DFT-r2SCAN predicts that the (001) Er<sub>2</sub>Pt<sub>9</sub>Ga<sub>3</sub> surface (C2/c) (alternative termination) has a γ<sub>surf</sub> of 1.62 J m⁻².

r2SCAN+rVV10 predicts that the (110) ZnBe<sub>2</sub>SeS<sub>2</sub> surface (Cmc2<sub>1</sub>) has a γ<sub>surf</sub> of 0.67 J m⁻².

DFT-r2SCAN predicts that the (10-11) Y<sub>2</sub>ReIr<sub>3</sub> surface (R-3m) has a γ<sub>surf</sub> of 2.08 J m⁻².

DFT-r2SCAN gives the (110) surface of LiAlTe2 (I-42d) a γ<sub>surf</sub> of 0.39 J m⁻².

DFT-PBEsol gives the (112) Ta<sub>3</sub>VAsP<sub>3</sub> surface (Pmm2) a γ<sub>surf</sub> of 2.39 J m⁻².

DFT-r2SCAN gives the (101) Sr<sub>12</sub>GdBi<sub>10</sub>Cu<sub>12</sub>ScS<sub>36</sub> surface (Pm) (remark: may be polar) a γ<sub>surf</sub> of 0.54 J m⁻².

r2SCAN+rVV10 predicts that the (102) surface of KLa3SnTe3 (P21/m) has a γ<sub>surf</sub> of 0.57 J m⁻².

r2SCAN+rVV10 predicts that the (100) KPb<sub>12</sub>MoS<sub>14</sub> surface (P1) has a γ<sub>surf</sub> of 0.44 J m⁻².